Simulation summary

YSeI [Pmmn], -3% biaxial strain parallel to (001)
functional: sX-LDA
theoretical band gap: 2.43 eV